Simulation summary

formula & system & theory & remark & nuclear quadrupole coupling constant C_Q of ¹⁷O [MHz] \\
\hline
amorphous indium gallium zinc oxide with an atomic ratio of In:Ga:Zn = 2:1:1 & O atom (bonded to 3 In; 3.16 Å from the defect) at an O vacancy holding one H (charge -1; as H on metal; the missing O was bonded to 3 In and 1 Zn; nearest metals Zn at 1.9 Å, In at 2.2 Å, In at 2.2 Å, In at 2.8 Å and Zn at 3.5 Å) & HSE06 on r²SCAN geometries & such values missed their lab check; a learned potential made the glass; it may ionize in a larger cell; metals trap two of the electrons, and in HSE06 such forms are almost never as stable as charge +1 & 5.33 \\
amorphous indium gallium zinc oxide with an atomic ratio of In:Ga:Zn = 2:2:1 & O atom (bonded to 4 In at 2.00 to 2.62 Å), melt-quench model no. 4, without defects & HSE06 on r²SCAN geometries & such values missed their lab check; a learned potential made the glass & 4.58 \\
Ga2O3 (amorphous) & O atom (bonded to 4 Ga at 1.82 to 2.28 Å), melt-quench model no. 2, without defects & r²SCAN with semicore states & such values missed their lab check; a learned potential made the glass & 2.60 \\
amorphous InGaZnO4 & O atom (bonded to 2 In and 1 Zn; 3.92 Å from the defect) at interstitial H (charge +1; as a hydroxyl; nearest metals In at 2.5 Å, In at 2.7 Å, Ga at 2.7 Å, Ga at 2.9 Å and In at 3.1 Å) & HSE06 on r²SCAN geometries & such values missed their lab check; a learned potential made the glass & 5.82 \\